According to rev-vdW-DF2//r²SCAN+rVV10, the reaction O-As(OEt)2* + Sb(SiMe3)3 → O-As(OEt)(Sb(SiMe3)2)* + SiMe3(OEt) (ligand swap with a co-reactant; following O-H* + As(OEt)3 → O-As(OEt)2* + EtOH; the grafted As is bonded to one O of the surface) on alpha-cristobalite SiO₂ (101) surface, single silanol coverage 4.9 /nm² (surface supercell of 1.63 nm²) (remark: not checked against measurements) has an adsorption energy before reaction (negative if bound) of -0.80 eV, a reaction energy (from the separated reactants to the separated products) of -0.76 eV, a reaction energy (from the separated reactants to the separated products, at the best site found) of -0.86 eV, a reaction energy (from the separated reactants to the adsorbed products, before desorption) of -1.15 eV and a desorption energy of the gaseous product of 0.39 eV.